At the HSE06 hybrid DFT level, N on O's site next to interstitial H in monoclinic HfO2 (P21/c) (charge -1, spin 1/2, on the O site with 3 Hf at a mean 2.08 Å, about C1 symmetry, nucleus: Hf with 7 O at 2.02 to 2.26 Å, 3.31 Å from the atom with the most spin) (remark: hardly checked against measurements for such a metal; this charge is never the stable one; the orbital term is left out, and may be large; the isotropic part lacks core polarization) shows an isotropic ¹⁷⁷Hf hyperfine coupling a of -7.37 MHz and an axial ¹⁷⁷Hf hyperfine coupling b (A∥ = a + 2b) of 2.08 MHz. At the DD-PBE0 on HSE06 geometries level, a vacancy of O next to a vacancy of O in HfSiO4 (I41/amd) (charge +1, spin 1/2, about C2v symmetry, nucleus: Hf with 7 O at 2.03 to 2.25 Å, 3.67 Å from the atom with the most spin, mean of 2 alike) (remark: hardly checked against measurements for such a metal; the orbital term is left out, and may be large; the isotropic part lacks core polarization) shows an isotropic ¹⁷⁷Hf hyperfine coupling a of 37.2 MHz and an axial ¹⁷⁷Hf hyperfine coupling b (A∥ = a + 2b) of 4.96 MHz. According to r²SCAN on HSE06 geometries, a substitutional C impurity at the O site in ordered Hf0.5Zr0.5O2 (Pc) (polar orthorhombic phase, Hf and Zr in alternate (001) planes, charge -1, spin 1/2, on the O site with 2 Hf and 2 Zr at a mean 2.19 Å, about C1 symmetry, nucleus: Hf with 7 O at 2.04 to 2.25 Å, 4.23 Å from the atom with the most spin) (remark: this charge is never the stable one; the isotropic part lacks core polarization) has an isotropic ¹⁷⁷Hf hyperfine coupling a of 10.3 MHz and an axial ¹⁷⁷Hf hyperfine coupling b (A∥ = a + 2b) of 0.62 MHz.